Simulation summary

When gaseous ZnFI (name: fluoroiodozinc) is calculated with binary-encounter-Bethe (BEB) theory on G0W0 levels//ωB97X-D3(BJ) (remark: not checked against measurements), the electron energy at the peak of the ionization cross section is 75 eV.